* a 4-atom Sn cluster on bare WC(0001), ending in W, lowest flat-lying form: r²SCAN+rVV10 shortest Sn-Sn distance within the cluster 3.08 Å, shortest distance to a surface W atom 2.77 Å, net Bader charge on the cluster -0.23 e, net Hirshfeld spin moment on the cluster 0.0 μB, adhesion energy against the free cluster frozen in this shape (positive if bound) 11.89 eV
* cluster of 3 tin atoms on the bare (001) face of C54 TiSi2, minimum-energy surface-parallel geometry: r²SCAN+rVV10 (remark: the thin slab distorts; the surface is metastable, as it has a lower form) shortest Sn-Sn distance within the cluster 2.94 Å, shortest distance to a surface Si atom 2.60 Å, net Bader charge on the cluster -0.30 e, net Hirshfeld spin moment on the cluster 0.0 μB, adhesion energy against the free cluster frozen in this shape (positive if bound) 7.26 eV